compound; symmetry; system; method; remark; result
orthorhombic Pd5Cu2Sb; Fmmm, No. 69; -; r2SCAN; -; electronic DOS in a window of about ±0.4 eV centered on the Fermi energy 0.479 states/eV per atom
tetragonal RhCu4Zn5; P4/mmm, No. 123; -; BEEF-vdW; -; electronic DOS in a window of about ±0.2 eV centered on the Fermi energy 0.272 states/eV per atom
monoclinic ZrPt2S6; C2/m, No. 12; 2D sheet, thickness 1 layer; r2SCAN+D3(BJ); -; cleavage energy 0.39 J/m2
tetragonal BaAgBi(1 0 0) slab; P4/nmm, No. 129; 10.0 Å slab; PBEsol; -; theoretical energy band gap 0.00 eV
triclinic sodium manganese pyrophosphate (Na2MnP2O7); P-1, No. 2; -; HSE06; -; "cell length a 5.356 Å; lattice constant b 6.629 Å; cell parameter along the c axis 9.458 Å"
rhombohedral FeCo4Ga3; R-3m, No. 166; -; PBEsol+DMFT; -; "largest lasting magnetic moment of any d shell in the paramagnetic regime 2.559 Bohr magnetons; largest equal-time local magnetic moment of any d shell 2.765 Bohr magnetons"
CsCl-type uranium antimonide(1 1 0) slab; -; 7.8 Å slab; MGGAC; -; "electronic DOS in a window of about ±0.2 eV centered on the Fermi energy 0.545 states/eV per atom; degree of spin polarisation around EF 54.34 %; highest spin moment of any atom 2.900 Bohr magnetons"
Mg4Au3Ga; P4/mmm; Sn substituting for Ga, 1 in 4; r2SCAN+SOC; doubtful: it includes the strain energy of another functional's geometry; ΔE_sub 0.26 eV
tetragonal Rb2MgMnF6; P4/mmm, No. 123; -; RS-DDH; not the ground state; highest spin moment of any atom 4.664 Bohr magnetons
SrYIr4; F-43m; neutral Ir-on-Y antisite, 24-atom cell; r2SCAN+D3(BJ)+SOC; -; electronic DOS in a window of about ±0.4 eV centered on the Fermi energy 0.839 states/eV per atom
monoclinic Rb2InGaAs2O; Cm, No. 8; -; MACE-MPA-0+D3(BJ) (machine-learned potential); -; E_form -0.84 eV per atom
Cu3SbSe4; P-43m; Sn substituting for Sb, 1 in 4; r2SCAN+SOC; -; electronic DOS in a window of about ±0.4 eV centered on the Fermi energy 0.427 states/eV per atom